When a Zn atom (neighbours O at 1.93, 1.98 and 2.08 Å; H at 1.60 Å; nearest metal Ga at 2.94 Å; 1.6 Å from the defect) at interstitial H (charge -1; as H on metal; nearest metals Zn at 1.6 Å, Zn at 1.7 Å, Ga at 2.7 Å, Zn at 3.1 Å and In at 3.1 Å) in InGaZnO4 in a low-density amorphous state at 5.24 g/cm³ is calculated with HSE06 on r2SCAN geometries (remark: such values missed their lab check; a learned potential made the glass; usually not the lowest form at this charge), the C_Q (e²qQ/h) of ⁶⁷Zn is 24.3 MHz and the asymmetry parameter η of the electric field gradient tensor is 0.58.